Simulation summary

We ran HSE06 on r2SCAN geometries on an O atom (bonded to 4 In; 3.32 Å from the defect) at an O vacancy holding one H (charge +1; as H on metal; the missing O was bonded to 4 In; nearest metals In at 2.2 Å, In at 2.3 Å, In at 2.3 Å, In at 2.6 Å and In at 3.9 Å) in am-In2O3 (remark: such values missed their lab check; a learned potential made the glass) and found that its oxygen-17 quadrupolar coupling C_Q is 2.19 MHz.

We ran LDA on tetragonal (P42/nmc) Hf0.5Zr0.5O2 with Ga on 12.5% of the cation sites and compensating vacancies on 3.12% of the O sites (clamped to the polar phase's (111) plane at -2% biaxial strain, in its own lowest orientation, one quasi-random Hf14Zr14Ga4O62 cell) (remark: the same calculation in r2SCAN+rVV10 missed its lab check; the monoclinic phase is strongly distorted; the tetragonal cell is distorted, and is tetragonal only on average) and found that its relative phase energy with the monoclinic film taken as zero is -52.4 meV per formula unit.

We ran r2SCAN+rVV10//rev-vdW-DF2 on the reaction AlFI3* → AlFI2* + I* on Al-terminated D023-ZrAl3(110) (remark: the same calculation in rev-vdW-DF2 missed its lab check) and found that its activation barrier relative to the adsorbed reactant is 0.42 eV.

When an O atom (bonded to C, and to Ti of the surface) of intact adsorbed EtCOOH on clean anatase TiO2(101) surface (areal coverage of 0.86 per square nanometer) is calculated with r2SCAN+rVV10, the O–C bond length is 1.24 angstrom, the r(O_ads–Ti_surf) is 2.09 angstrom and the height relative to the topmost heavy atom of the surface before adsorption is 1.2 angstrom.

We ran HSE06 on the La–N complex (La_Hf–N_O) in monoclinic hafnia (P21/c) (S = 1/2 center of charge -1 and roughly C1 symmetry, on the O site coordinated by 4 Hf at 2.20 Å on average) (remark: this charge is never the stable one) and found that its total net spin on hafnium atoms is -0.01 electrons, its total net spin on lanthanum atoms is 0.05 electrons, its total net spin on nitrogen atoms is 0.81 electrons and its total net spin on oxygen atoms is 0.14 electrons.

We ran r2SCAN on HSE06 geometries on the B–B complex (B_Si–B_Si) in sinoite (disilicon dinitride oxide) (charge -1, spin 1/2, about C1 symmetry, nucleus: O with 1 B at 1.47 Å and 1 Si at 1.61 Å, 2.51 Å from the atom with the most spin) (remark: in a test radical the isotropic part was over 25% off the all-electron value) and found that its isotropic hyperfine parameter a for ¹⁷O is -5.07 MHz and its anisotropic ¹⁷O hyperfine coupling constant b (A∥ = a + 2b) is -5.73 MHz.

We ran transition-state theory on HSE06-D3(BJ)//r2SCAN+rVV10 with a CCSD(T) cluster correction on the etch step (*CH2)Si(CH3)3 + HF(g) → *CH3 + SiF(CH3)3(g) (HF breaking the last Si-C back bond) on hydroxylated α-cristobalite SiO2(101) (4.9 OH/nm², single silanols) (lateral cell size: 1.63 nm²) (remark: r2SCAN+rVV10 missed its lab check on barriers) and found that its base-10 logarithm of the reaction rate in s⁻¹ per unoccupied site, starting from the gaseous reactant at 1 Torr and 25 °C is -16.5, its base-10 logarithm of the reaction rate in s⁻¹ per unoccupied site, starting from the gaseous reactant at 1 Torr and 250 °C is -8.6, its base-10 logarithm of the reaction rate in s⁻¹ per unoccupied site, starting from the gaseous reactant at 1 Torr and 600 °C is -4.3, its base-10 logarithm of the first-order rate constant in s⁻¹ for reaction of the adsorbed reactant at 25 °C is -15.4, its base-10 logarithm of the first-order rate constant in s⁻¹ for reaction of the adsorbed reactant at 250 °C is -3.4 and its base-10 logarithm of the first-order rate constant in s⁻¹ for reaction of the adsorbed reactant at 600 °C is 3.0.

We ran r2SCAN ΔSCF on an O atom (bonded to 2 Zr at 2.02 to 2.15 Å and 1 Hf at 2.29 Å; 2.1 Å from the defect's centre; 4.0 Å into the orthorhombic Hf0.5Zr0.5O2 from the electrode's outer plane that the polarization points towards) at an O vacancy (2.0 Å into the orthorhombic Hf0.5Zr0.5O2 from the electrode's outer plane that the polarization points towards) in a stack of orthorhombic Hf0.5Zr0.5O2 between W(001) electrodes (remark: atoms' shifts narrowly missed their lab check; one small model of the interface; the oxide's binding energies are probably too high) and found that its Fermi-level-referenced O 1s binding energy (calibrated with one measured line) is 530.68 eV.

When an O atom (bonded to 1 In and 3 Zn; to 2 In and 2 Zn without the defect; 1.88 Å from the defect) at an O vacancy holding one H (charge +1; as H on metal; the missing O was bonded to 3 In and 2 Zn; nearest metals Zn at 1.9 Å, In at 2.1 Å, In at 2.5 Å, In at 2.7 Å and Zn at 2.7 Å) in amorphous In-Zn oxide (In:Zn = 1:2) is calculated with LAK on r2SCAN geometries (remark: such values missed their lab check; a learned potential made the glass), the oxygen-17 quadrupolar coupling C_Q is 2.66 MHz.

We ran PBEsol on rescaled r2SCAN geometries on an unsupported nanowire of diameter 0.58 nm with its axis along [100], made of platinum dialuminide (Fm-3m) (9 atoms per unit cell, composition Al6Pt3, T = 300 K, transport along the wire axis) (remark: not checked against measurements; gapped, so only thermal carriers conduct and the value is very unsure) and found that its G_ball is 0.0058 G₀, its ballistic conductance per unit cross-sectional area is 0.0017 ×10¹⁵ S/m², its ballistic conductance per unit area relative to bulk is 0.0019 and its relative conductivity σ/σ_bulk (constant-τ approximation, same τ for both) is 0.0005.

When interstitial H near the interface of HfO2 on In-terminated InAs(001) (1.8 Å into the InAs from interface 1, the upper cation-terminated (001) face of InAs against HfO2, bonded to 1 O at charge +1, bonded to 1 In at charge -1) is calculated with HSE06 (remark: one site in one model; one charge is only metastable; its depth differs with its charge; this method missed its lab check), the (+1/0) charge transition level above the VBM of InAs is 2.33 eV, the thermodynamic transition level (+1/0), energy below the conduction band edge of InAs is -2.09 eV, the trap energy ET − EV for the +1/0 transition, with respect to the a-HfO2 valence band is 4.81 eV, the CTL (+1/0) depth below the a-HfO2 CBM is 0.74 eV, the (+1/-1) charge transition level above the VBM of InAs is 1.35 eV and the thermodynamic transition level (+1/-1), energy below the conduction band edge of InAs is -1.11 eV.

When a surface Al atom (bonded to 3 N, and to C of the adsorbate; level with the adsorbate-free surface's top heavy atom) beside intact adsorbed CF2 on clean AlN(10-10) (areal coverage of 1.08 per square nanometer) is calculated with HSE06 ΔSCF on r2SCAN+rVV10 geometries (remark: its lab check passed, but had no case like this; its calibration, in a metal, may not carry over; at best metastable, as a reacted form is lower), the Al 2p3/2 core-level binding energy (CLBE, from the surface's pre-adsorption vacuum level, aligned to one measured peak) is 77.44 eV.

We ran HSE06 on r2SCAN geometries on a Ga atom (bonded to 4 O at 1.80 to 1.95 Å) in am-Ga2O3 (defect-free quenched configuration #8) (remark: such values missed their lab check; a learned potential made the glass) and found that its ⁷¹Ga C_Q is 25.1 MHz.

We ran r2SCAN on HSE06 geometries on the Al–N complex (Al_Hf–N_O) in HZO (Pc) (polar orthorhombic phase, Hf and Zr in alternate (001) planes, charge -1, spin 1/2, on the O site with 2 Hf and 1 Zr at a mean 2.11 Å, about C1 symmetry, nucleus: O with 1 Hf at 2.02 Å and 2 Zr at 2.02 to 2.12 Å, 2.9 Å from the atom with the most spin) (remark: this charge is never the stable one) and found that its CQ(¹⁷O) is -1.01 MHz and its site spin magnetisation (Voronoi-cell integration) is 0.018 electrons.

We ran PW6B95-D3(BJ)//ωB97X-D3(BJ) on the gas-phase oxygen transfer IrCp + N2O → IrOCp + N2 (remark: the same calculation in ωB97M-V missed its lab check on activation energies; strong spin-orbit coupling is left out) and found that its Δ‡H at 298 K (triplet PES, referenced to separated reactants) is -119.9 kJ/mol.

We ran LAK on r2SCAN geometries on an O atom (bonded to 2 Ga and 1 Zn; 3.64 Å from the defect) at interstitial H (charge -1; as a hydroxyl; nearest metals Ga at 2.5 Å, In at 2.7 Å, In at 3.0 Å, Ga at 3.1 Å and Zn at 3.1 Å) in amorphous In-Ga-Zn oxide (In:Ga:Zn = 1:2:1) (remark: such values missed their lab check; a learned potential made the glass; it may ionize in a larger cell; metals trap two of the electrons, and in HSE06 such forms are almost never as stable as charge +1) and found that its oxygen-17 quadrupolar coupling C_Q is 4.85 MHz.

When a NbN(110)/Pca2_1-Hf0.5Zr0.5O2(001)/NbN(110) heterostructure under short-circuit boundary conditions (8 cation layers, ordered alloy, rock-salt NbN strained to match the film, abrupt interfaces, single domain, polarization referenced to cubic fluorite) is calculated with RPBE on r2SCAN+rVV10 geometries (remark: not checked against measurements), the internal electric field along the film normal (positive along the polarization) is -8.1 MV/cm.

When the gas-phase dissociative ionization e⁻ + Mo(MeCp)(CO) → Mo(CO) + MeCp⁺ + 2 e⁻ is calculated with CCSD(T)//ωB97X-D3(BJ) (remark: not checked against measurements; some of this molecule's thresholds have a large triples correction; a ground state's spin is unsure), the Eth (thermochemical, 0 K) is 12.41 eV.

When the reaction OH(surface) + 1/2 Cl2(g) → Cl(surface) + 1/2 O2(g) + 1/2 H2(g) on hydroxylated m-ZrO2 (001) surface, bridging OH density 7.5 nm⁻², following replacement of 5.6 OH nm⁻² by Cl (in-plane supercell area: 1.07 nm2) is calculated with rev-vdW-DF2//r2SCAN+rVV10 (remark: not checked against measurements), the coverage-averaged reaction energy, 0 → this coverage is 1.61 eV.

We ran RPBE//rev-vdW-DF2 on the surface reaction Al(Me-amd)(C2H5)2* ⟶ Al(C2H5)2* + Me-amd* on an Al-terminated NiAl(100) slab (Me-amd: N,N'-dimethylacetamidinate) (remark: this method puts whole depositions too far uphill; a bond is so stretched that an adsorbate may be little more than its pieces) and found that its ΔE of reaction with adsorbates at infinite separation is -0.30 eV.

We ran HSE06 on r2SCAN geometries on an In atom (bonded to 4 O at 2.01 to 2.10 Å) in non-crystalline In-Zn oxide of metal composition In:Zn = 1:3 (defect-free quenched configuration #5) (remark: such values missed their lab check, which had only other elements; a learned potential made the glass) and found that its ¹¹⁵In quadrupolar coupling constant C_Q is 302 MHz.

When the Al–Cl complex (Al_Si–Cl_C) in 4H-silicon carbide (charge-state-specific ground-state geometry) is calculated with HSE06 (remark: its two charges lie on unlike sites or axes; not checked against measurements), the ε(+2/+1) − E_VBM at ΔV/V = -1.5% (hydrostatic) is 2.166 eV, the ε(+2/+1) − E_VBM at ΔV/V = +1.5% (hydrostatic) is 2.110 eV, the CTL (+2/+1) referenced to the valence band edge, -2% in-plane biaxial strain on (001) is 2.093 eV, the CTL (+2/+1) referenced to the valence band edge, +2% in-plane biaxial strain on (001) is 1.977 eV, the thermodynamic transition level (+2/+1) relative to the valence band maximum, uniaxial stress along [100] giving -1% strain, energetically preferred orientation is 2.064 eV and the thermodynamic transition level (+2/+1) relative to the valence band maximum, uniaxial stress along [100] giving +1% strain, energetically preferred orientation is 2.080 eV.

When a Ga atom (neighbours O at 1.84, 1.84 and 1.93 Å; H at 1.55 Å; nearest metal Ga at 2.70 Å; 1.55 Å from the defect) at an O vacancy with one H 3.4 Å away (charge +1; as H on metal; the missing O was bonded to 2 Ga and 1 Zn; the metals nearest to the vacant site are Ga at 1.7 Å, Ga at 2.0 Å, Zn at 2.1 Å, Ga at 3.3 Å and Zn at 3.4 Å) in amorphous Ga-Zn oxide (Ga:Zn = 2:1) is calculated with r²SCAN (remark: such values missed their lab check; a learned potential made the glass; the sign means little, as η is near 1), the ⁷¹Ga C_Q is -28.3 MHz and the electric-field-gradient (EFG) asymmetry η is 0.88.

When the TiN/o-Hf0.5Zr0.5O2/TiN stack in short circuit ((001)-oriented Pca2_1 film, Ti-terminated (111) electrodes) (8 cation planes thick, ordered alloy, rock-salt TiN strained to fit the film, abrupt single-domain model, polarization counted from cubic fluorite, with Zr in place of all the outermost cations at its top interface, polarized away from the top interface, planes counted from the interface that the polarization points away from) is calculated with r2SCAN+rVV10 (remark: not checked against measurements; the film became distorted at an interface), the DOS at the Fermi level in cation layer 1 is 0.20 per eV per cation, the DOS at the Fermi level in cation layer 2 is 0.016 per eV per cation, the DOS at the Fermi level in cation layer 3 is 0.0018 per eV per cation, the DOS at the Fermi level in cation layer 4 is 0.00031 per eV per cation, the DOS at the Fermi level in cation layer 5 is 0.0012 per eV per cation and the DOS at the Fermi level in cation layer 6 is 0.014 per eV per cation.